DFT results

amorphous InGaZnO4 of low density (5.53 g/cm³), O atom (bonded to 1 In, 1 Ga and 1 Zn at 1.84 to 2.16 Å), defect-free, quenched sample 1
functional: HSE06 on r²SCAN geometries
remark: such values missed their lab check; a learned potential made the glass
electric quadrupole coupling constant C_Q of the O-17 nucleus: 4.77 MHz